DFT results

According to DFT (r2SCAN), cubic Gd$_{2}$O$_{3}$ (gadolinium oxide) (Ia$\bar{3}$) has a maximum spin magnetic moment on a single atom of 6.920 μB.
At the DFT-PBEsol level, N substituting for O in LiFeC2O6 (R-3) (1 in 24) (remark: not the ground state) shows a substitutional energy of 3.54 eV.
According to HISS, a sheet of orthorhombic ScSeCl (Pmmn) (2 layers) has a computed minimum vertical band gap of 2.907 eV and a m$_{h}$* (harmonic average over directions) of 0.361 m_0.
At the r2SCAN+SOC level, an As-on-Si substitution (5-fold site) in orthorhombic FeLaSi$_{2}$ (Cmcm) (1 in 16) (remark: doubtful: it includes the strain energy of another functional's geometry) shows a substitutional energy of -0.19 eV.